LAK on r2SCAN geometries run on amorphous oxide of Ga and Zn in the atomic ratio 2:1, O atom (bonded to 1 Ga and 2 Zn; 2.66 Å from the defect) at an O vacancy holding one H (charge +1; as H on metal; the missing O was bonded to 2 Ga and 1 Zn; nearest metals Ga at 1.6 Å, Zn at 2.4 Å, Ga at 2.4 Å, Ga at 3.1 Å and Ga at 3.1 Å) (remark: such values missed their lab check; a learned potential made the glass) finished: C_Q(¹⁷O) = 4.03 MHz